First-principles data

## hexagonal La2O3 (space group P-3m1, No. 164), substitutional Zn impurity at the La site (ZnLa), charge +1, spin 1, about Cs symmetry, nucleus: La with 7 O at 2.34 to 2.80 Å, 2.76 Å from the atom with the most spin, mean of 2 alike
DD-PBE0 on HSE06 geometries results
remark: a lower, rearranged state exists; the isotropic part lacks core polarization
isotropic part of the ¹³⁹La hyperfine tensor: -7.56 MHz
¹³⁹La dipolar hyperfine term A_dip (A∥ = A_iso + 2A_dip): 0.57 MHz